Compound & Symmetry & System & Method & Result \\
\hline
Ba1 C1 Cl1 N1 S1 & P2$_1$/m, monoclinic & +1.5% [010] uniaxial strain & PBE & calculated band gap 4.12 eV \\
Ge1 Si2 Sn1 Te8 & P3, trigonal & - & PBE & formation energy 0.19 eV/atom \\